DFT results

| Compound | Space group | System | Theory | Remark | Result |
|---|---|---|---|---|---|
| Cd3Te4Zn | Pmc2_1 | - | r²SCAN | - | cell length a 4.540 angstrom; unit cell dimension b 15.80 angstrom; length of lattice vector c 7.471 angstrom |
| CsBiSSe | R3m | - | r²SCAN | - | conduction-band effective mass 0.23 mₑ |
| CdZn4SeTe4 | Imm2 | (100) surface, 8.6 Å film | HSE06 | - | mean distance to the closest neighbouring atom 2.561 angstrom; slab thickness between the outermost nuclei 7.126 angstrom; shortest interatomic contact 2.403 angstrom |
| Sr2PoS | P4/mmm | - | rev-vdW-DF2 | - | compression modulus 38 GPa |
| (11-20) MgTi5 surface | P-6m2 | film thickness 5.8 Å | HSE06 | - | near-Fermi-level density of states (DOS, window half-width ≈ 0.2 eV) 0.593 states/eV per atom |
| NaCl-type PuTe | - | - | LDA | - | magnetic moment per atom 2.9 μB/atom |
| HfSnSSe3 | Pm | sheet, 2 layers | HSE06+D3(BJ) | - | calculated lowest direct band-gap energy E_dir 1.355 eV |
| Al4AsIn2Sb5 | P1 | neutral As-on-Sb antisite (site 1 of 5), relative to the pure elements, supercell of 24 atoms | LDA | doubtful: it includes the strain energy of another functional's geometry | E_form -0.3 eV |